Simulation summary

stillwellite-type LaSiBO5 (P3121, no. 152)
functional: r2SCAN
theoretical minimum vertical gap between the valence and conduction bands: 5.05 eV

SrHgF4 (Pmc21, no. 26)
functional: HSE06
theoretical minimum vertical gap between the valence and conduction bands: 4.41 eV

(H2O2)(Br2) (P21/c)
functional: HSE06
theoretical minimum vertical gap between the valence and conduction bands: 3.62 eV

Mn2Zn4As2Te3 (I-4m2, no. 119)
functional: HSE06
theoretical minimum vertical gap between the valence and conduction bands: 1.36 eV

LuSbO4 (C2/c)
functional: HSE06
theoretical minimum vertical gap between the valence and conduction bands: 4.07 eV

PbThO4 (I41/a)
functional: HSE06
theoretical minimum vertical gap between the valence and conduction bands: 3.02 eV
density: 9.70 g/cm3
energy relative to competing phases: 51 meV per atom

CsN5 (Cm, no. 8)
functional: HSE06
theoretical minimum vertical gap between the valence and conduction bands: 7.69 eV
density: 2.54 g/cm3
energy relative to competing phases: 82 meV per atom

defect chalcopyrite ZnIn2Te4
functional: HSE06
theoretical minimum vertical gap between the valence and conduction bands: 1.73 eV
experimental value: smallest direct gap 1.87 eV (reflectivity)

K3Se2 (P-6)
functional: HSE06
theoretical minimum vertical gap between the valence and conduction bands: 2.40 eV
density: 2.67 g/cm3

Ba2Ca3Gd2Te8 (P2, no. 3)
functional: r2SCAN+rVV10
theoretical minimum vertical gap between the valence and conduction bands: 1.38 eV

BiPdO2I (Cmcm)
functional: HSE06
theoretical minimum vertical gap between the valence and conduction bands: 1.94 eV
density: 7.66 g/cm3
energy relative to competing phases: 150 meV per atom

La4BrCl5 (Cm)
functional: HSEsol
theoretical minimum vertical gap between the valence and conduction bands: 0.85 eV
density: 4.34 g/cm3
energy relative to competing phases: 15 meV per atom

Cs2AgPdBr5 (P4/mmm, no. 123)
functional: HSE06
theoretical minimum vertical gap between the valence and conduction bands: 1.91 eV

SrCa2Br6 (C2/m, no. 12)
functional: PBE
theoretical minimum vertical gap between the valence and conduction bands: 4.73 eV

Pb2Lu2O5 (P21/m, no. 11)
functional: HSE06
theoretical minimum vertical gap between the valence and conduction bands: 2.59 eV
density: 9.81 g/cm3

Cu5ScS4 (C2/m, no. 12)
functional: HSE06
theoretical minimum vertical gap between the valence and conduction bands: 1.56 eV

TlZn3GaO6 (R3m)
functional: HSE06
theoretical minimum vertical gap between the valence and conduction bands: 2.06 eV

B2H6 (C2/m, no. 12)
functional: r2SCAN+D4
theoretical minimum vertical gap between the valence and conduction bands: 5.47 eV

(SeCl3)(SO3Cl) (P3, no. 143)
functional: r2SCAN+D4
theoretical minimum vertical gap between the valence and conduction bands: 2.96 eV

NaCuSe (P4/nmm, no. 129)
functional: HSE06
theoretical minimum vertical gap between the valence and conduction bands: 1.19 eV
density: 4.80 g/cm3
energy relative to competing phases: 10 meV per atom

Be2PdS3 (P-4m2, no. 115)
functional: HSE06
theoretical minimum vertical gap between the valence and conduction bands: 1.43 eV

(C4H6O2)(Br2) (P-1)
functional: r2SCAN+D4
theoretical minimum vertical gap between the valence and conduction bands: 2.23 eV

Rb2TlLuF6 (P21, no. 4)
functional: HSE06
theoretical minimum vertical gap between the valence and conduction bands: 6.45 eV
density: 5.05 g/cm3

AcF3 (P63/m, no. 176)
functional: r2SCAN
theoretical minimum vertical gap between the valence and conduction bands: 7.94 eV